Calculated properties

Calculations on Be-doped wurtzite ZnO with Be on 25% of cation sites ((0001)-oriented film at 0% biaxial strain, single Zn₃₆Be₁₂O₄₈ special quasirandom structure) with r2SCAN+rVV10 (remark: not checked against measurements) yield an electromechanical coupling kt² of 5.5 %.
Calculations on a C atom (bonded to 2 H, C and Al; C-C 1.54 Å, C-Al 1.98 Å) of intact adsorbed AlEt3 on hydroxyl-covered monoclinic HfO₂(1̄11) with OH densities of 2.3 nm⁻² (terminal) and 2.3 nm⁻² (bridging) (coverage 0.76 × 10¹⁴ cm⁻²) with PBEsol ΔSCF on r2SCAN+rVV10 geometries (remark: its lab check passed, but had no case like this; a bond of the surface opens) yield a core-level C 1s binding energy (from the vacuum level of the adsorbate-free surface, calibrated to one measured line) of 288.12 eV.
With DFT (LDA), we obtain for Ga-doped wurtzite Al₀.₇₅Sc₀.₂₅N with Ga on 16.7% of cation sites (single-domain (0001) epitaxial film, 0% biaxial strain, alloy modeled by one Al₂₈Sc₁₂Ga₈N₄₈ SQS) (remark: the same calculation in r2SCAN+rVV10 missed its lab check) a piezoelectric constant d33,f of a clamped film (along its normal) of 8.93 pm/V.
Calculations on the gas-phase oxidative addition Ru(tmm)(CO)2 + SiH2Cl2 → Ru(SiH2Cl)(tmm)Cl(CO)2 (tmm: trimethylenemethane) with ωB97M-V//ωB97X-D3(BJ) (remark: this method missed its lab check on transition metals' reaction enthalpies) yield a reaction enthalpy at 298 K of -34.0 kJ/mol, a Gibbs energy of reaction at 100 °C and 1 bar of 35.3 kJ/mol, a Gibbs energy of reaction at 200 °C and 1 bar of 54.4 kJ/mol, a Gibbs energy of reaction at 300 °C and 1 bar of 73.3 kJ/mol and a Gibbs energy of reaction at 400 °C and 1 bar of 92.2 kJ/mol.
Calculations on a surface Al atom (bonded to 5 O; 1.4 Å below the adsorbate-free surface's top heavy atom) beside the adsorbed product of the step O-H* + MoF6 → O-MoF5* + HF on hydroxylated α-Al₂O₃(0001) surface with 15.3 bridging OH groups per nm² (coverage 0.73 × 10¹⁴ cm⁻²) with PBEsol ΔSCF on r2SCAN+rVV10 geometries (remark: its lab check passed, but had no case like this; its calibration, in a metal, may not carry over; the product may have lower forms) yield a core-level Al 2p3/2 binding energy (from the vacuum level of the adsorbate-free surface, calibrated to one measured line) of 77.85 eV.
Calculations on the reaction SiH2Cl2(g) → SiH2Cl* + Cl* (dissociative adsorption) at the two atoms of one dimer (bare Si and bare Si) on Si₀.₅Ge₀.₅(001)-2×1 with co-adsorbed H on surrounding sites (2.46 nm² slab cell) with ωB97M-V//r2SCAN+rVV10 (remark: r2SCAN+rVV10 missed its lab check on barriers; one random arrangement of the alloy) yield an activation barrier (from the adsorbed state) of 0.12 eV, a transition-state energy (relative to the separated reactants) of -0.39 eV, a reverse barrier of 2.10 eV and an overall barrier (largest rise from any state to a later one) of 0.12 eV.
Calculations on the aqueous conversion of [Co(C3H4N2)2(H2O)4]²⁺ (octahedral, quartet, ligand bound by 2 ring N, protonated at ring N ×2) to [Co(C3H4N2)2(H2O)3]²⁺ (trigonal bipyramidal, quartet, ligand bound by 2 ring N, protonated at ring N ×2) (balanced by liquid water; ligand, in any protonation state: imidazole) with LC-ωPBE-D3(BJ)/SMD//B3LYP-D4 with no outer waters (remark: not checked against measurements) yield a standard Gibbs energy change at 25 °C of 11.0 kJ/mol.
With HSE06 on r2SCAN geometries, we obtain for an O atom (bonded to 2 In and 1 Ga; to 3 In and 1 Ga without the defect; 3.25 Å from the defect) at interstitial H (charge +1; as a hydroxyl; nearest metals In at 2.6 Å, In at 2.7 Å, Ga at 3.0 Å, Ga at 3.0 Å and Zn at 3.4 Å) in InGaZnO₄ (amorphous) (remark: such values missed their lab check; a learned potential made the glass) a quadrupole coupling C_Q of ¹⁷O of 5.02 MHz.
With PBEsol + Landauer transport, we obtain for the hcp Ru(0001) / 6 atomic planes of Ta-terminated anti-CdI2-type Ta2N(0001) / hcp Ru(0001) junction (layers given from bottom to top, coincidence supercell of 9:7:9 surface cells, strain ≤ 0.2%, close-packed directions rotated by 19° then 19° from one crystal to the next) (remark: the same calculation in r2SCAN missed its lab check on sharp joins of pure metals; an idealized interface) a specific resistance of 1.38 fΩ m², a mean electron reflection probability of 70.0 % and a Landauer conductance per area of 0.5061 ×10¹⁵ S/m².
With optB88-vdW//r2SCAN+rVV10, we obtain for the reaction Ru(tmm)(CO)3 → Ru(tmm)(CO)2* + CO* (Ru(tmm)(CO)3 = tricarbonyl(trimethylenemethane)ruthenium) at a full inhibitor layer of trimethoxy(propyl)silane (bound by Si(nPr)(OMe)3 → SiC6H15O3* + ½ H2; 1.8 per nm²), less one molecule per cell, on bare Pt(111) (1.67 nm² cell) (remark: not checked against measurements) a transition-state energy (relative to the separated reactants) of -2.97 eV, an activation barrier (from the adsorbed state) of 0.32 eV, a shift of the transition-state energy by the inhibitor (inhibited less uninhibited surface, each at its best site) of 0.06 eV and a reaction energy (from the separated reactants to the adsorbed products) of -3.19 eV.
With r2SCAN+rVV10, we obtain for B-doped wurtzite AlN with B on 4.17% of cation sites ((0001)-oriented film at 0% biaxial strain, single Al₄₆B₂N₄₈ special quasirandom structure) a volume per cation site of 20.32 Å³, a c/a ratio of 1.603, a mean internal parameter u of 0.3814 and a mean in-plane stress (positive if tensile) of 0.0 GPa.
Calculations on SiH₂Br₂(ads) on the mixed Si–Ti termination of C54-TiSi₂(131) (unit cell edges a < b < c) with detailed balance with unit sticking on RPBE//rev-vdW-DF2 (remark: the same calculation in rev-vdW-DF2 missed its lab check on binding energies; an adsorbate has partly split; some starts fell apart, so it may be short-lived) yield a log10 of the desorption rate constant in s⁻¹ (200 °C) of 8.9, a log10 of the desorption rate constant in s⁻¹ (300 °C) of 10.3 and a log10 of the desorption rate constant in s⁻¹ (400 °C) of 11.2.
With HSE06 on r2SCAN geometries, we obtain for a Ga atom (bonded to 4 O at 1.82 to 1.85 Å) in amorphous In-Ga-Zn-O (In:Ga:Zn = 1:3:2) (no defects, quench #2) (remark: such values missed their lab check; a learned potential made the glass) a quadrupole coupling C_Q of ⁷¹Ga of -12.8 MHz.
Calculations on the band of the umbrella of CH3 bonded to Si (one mode per cell) at the reacting site after the step SiH3CH3(g) → SiH2CH3* + H* (at the two atoms of one dimer (bare Ge and bare Ge)) on otherwise H-passivated Si(001)-(2×1) surface (lateral cell size 2.4 nm²) with DFT (PBEsol) (remark: not checked against measurements; the product may have lower forms) yield an infrared intensity (per cell, field normal to the surface) of 0.1 km/mol.
With harmonic transition-state theory on r2SCAN+rVV10//rev-vdW-DF2, we obtain for the elementary step CH₃CHCH₂* + * → CH₃CHCH* + H* on Al₃Ti(110) with Al termination (remark: the same calculation in rev-vdW-DF2 missed its lab check on barriers) a log10 of the forward rate constant in s⁻¹ (200 °C) of 5.5, a log10 of the forward rate constant in s⁻¹ (300 °C) of 6.9, a log10 of the forward rate constant in s⁻¹ (400 °C) of 7.9, a log10 of the backward rate constant in s⁻¹ (300 °C, per site at unit coverages) of 5.6 and a log10 of the reaction probability per collision from the gas (300 °C) of -7.1.
With PBE0-D3(BJ), we obtain for gaseous [InH2(NEtMe)]2 a In-H distance (centre to ligand) of 1.725 Å, a In-N distance (centre to ligand) of 2.230 Å, an intrinsic atomic orbital charge on the central In of 0.60 e, a Bader charge on the central In of 1.28 e and a distance between the two central atoms of 3.248 Å.